Computed values

## GeVCSn (space group P3m1), using the GeTaCSn cell parameters
DFT-PBEsol results
net magnetic moment μ: 0.35 μB per atom

## CoAg (space group Cmmm)
DFT (LDA) results
net magnetic moment μ: 0.90 μB per atom

## FeOCl, 2D sheet
BLYP results
remark: not the ground state
net magnetic moment μ: 1.61 μB per atom

## 1T-VTe2 (space group P-3m1), +3% uniaxial strain along [0001], other dimensions held
PBE+D3(BJ) results
net magnetic moment μ: 0.26 μB per atom